crystal; symmetry; case; functional; calculated minimum direct band gap [eV]
PdZrHfS6; P1; -2% biaxial strain in the (010) plane; r2SCAN meta-GGA; 0.808